Calculated properties

Crystal; System; Method; Remark; Result
bare (110)-oriented tantalum surface; "surface Ta atom (bonded to 10 Ta, and to 2 C of the adsorbate; 0.1 Å above the adsorbate-free surface's top heavy atom) beside reacted GaMe3 (split into CH3Ga (on Ta) and 2 × CH3 (on Ta)), adsorbed at a surface density of 0.81 × 10¹⁴ per cm²"; RPBE ΔSCF on r2SCAN+rVV10 geometries; "its lab check passed, but had no case like this; other products may be lower"; "Ta 4f7/2 core-level binding energy (CLBE, Fermi-level reference, aligned to one measured peak) 22.09 eV; Ta 4f7/2 core-level shift with respect to the substrate line 0.53 eV"
uncovered, distorted (100) face of TaN in its cubic phase; "surface Ta atom (bonded to 5 N, and to C of the adsorbate; 0.5 Å below the adsorbate-free surface's top heavy atom; one of 4 alike) beside intact adsorbed MgCp2, adsorbed at a surface density of 0.65 × 10¹⁴ per cm²"; RPBE ΔSCF on r2SCAN+rVV10 geometries; "its lab check passed, but had no case like this; the thin slab distorts; the surface is metastable, as it has a lower form; partly dissociated, with a bond stretched by over 18%; the slab is probably too thin, so it may be 0.4 eV off; its calibration, in a metal, may not carry over"; Ta 4f7/2 core-level binding energy (CLBE, Fermi-level reference, aligned to one measured peak) 23.58 eV